Simulation summary

Within DFT (r2SCAN), arsenic (As) [P2/m, No. 10] is found to have a density of 4.71 g/cm³, an energy above competing phases of 18 meV/atom, a cohesive energy of 2.86 eV/atom and a states at Fermi level of 0.05 per eV per atom. In the lab, As (R-3m) shows a cohesive energy of 69 kcal/mol (0 K). In the lab, As (gray arsenic (α), R-3m) shows a density of 5.73 g/cm³.

Ti6Sb2H [P-4m2, No. 115] was studied in DFT-PBEsol, where its density equals 6.34 g/cm³ and its states at Fermi level equals 1.55 per eV per atom.